1. RuNiAl₂ [P4/mmm, No. 123]: GGA-PBEsol DOS near EF (about ±0.4 eV) 0.381 states/eV per atom
2. TaS₂, 2D slab: GGA-PBEsol (remark: doubtful) DOS near EF (about ±0.4 eV) 0.600 states/eV per atom
3. PtNiSi₂ [Pmc2₁, No. 26]: AM05 DOS near EF (about ±0.4 eV) 0.267 states/eV per atom
4. WC-type WN, O substituting for N (ON), 1/18 substitution: r²SCAN DOS near EF (about ±0.4 eV) 0.435 states/eV per atom
5. ZrN [I4/mmm], W substituting for Zr, under -0.75% of biaxial strain in the (001) plane, 1 in 16: LDA (remark: doubtful) DOS near EF (about ±0.4 eV) 0.323 states/eV per atom
6. FeTaS₄ [P6̄m2, No. 187]: r²SCAN DOS near EF (about ±0.4 eV) 0.519 states/eV per atom, spin polarization ratio near the Fermi energy 1.58 %, highest spin magnetic moment among all atomic sites 2.179 μB
7. ScTe [P6₃/mmc, No. 194], Zr substituting for Sc (ZrSc), x_Zr = 25%: GGA-PBEsol DOS near EF (about ±0.4 eV) 0.648 states/eV per atom
8. HfSSe [P6̄m2, No. 187]: GGA-PBE DOS near EF (about ±0.4 eV) 0.220 states/eV per atom
9. HfZrCN [Pmn21], neutral Zr vacancy, 32-atom cell: GGA-PBE DOS near EF (about ±0.4 eV) 0.316 states/eV per atom
10. CoCu₂ [Fm3̄m, No. 225]: LAK DOS near EF (about ±0.4 eV) 0.383 states/eV per atom, spin polarization ratio near the Fermi energy -29.75 %, highest spin magnetic moment among all atomic sites 1.993 μB
11. ZrTiCoSi₂ [I4̄m2, No. 119], Mn substituting for Zr (MnZr), 1/5 substitution: r²SCAN DOS near EF (about ±0.4 eV) 0.557 states/eV per atom, spin polarization ratio near the Fermi energy 28.52 %, total spin moment per cell 11.3 μB, highest spin magnetic moment among all atomic sites 4.107 μB
12. CSi₇ [R3, No. 146], P substituting for Si (PSi) (site 3 of 3), 1/28 substitution: GGA-PBEsol DOS near EF (about ±0.4 eV) 0.212 states/eV per atom